Simulation summary

## monoclinic La4CoPdI2 in P2/m
r2SCAN+rVV10 results
Bader volume averaged over La sites: 25.9 Å³
Bader volume averaged over Co sites: 26.9 Å³
Bader volume averaged over Pd sites: 32.9 Å³
Bader volume averaged over I sites: 43.7 Å³